Computed values

r2SCAN gives a Ga atom (bonded to 4 O; 3.43 Å from the defect) at interstitial H (charge -1; as H on metal; nearest metals Ga at 1.5 Å, Ga at 2.5 Å, Zn at 2.8 Å, Ga at 3.3 Å and Ga at 3.4 Å) in amorphous InGaZnO4 with a low mass density of 5.53 g cm⁻³ (remark: such values missed their lab check; a learned potential made the glass; usually not the lowest form at this charge; includes a lasting rearrangement of the glass) a ⁷¹Ga NMR quadrupolar coupling parameter C_Q of 15.7 MHz and a quadrupolar asymmetry parameter ηQ of 0.66.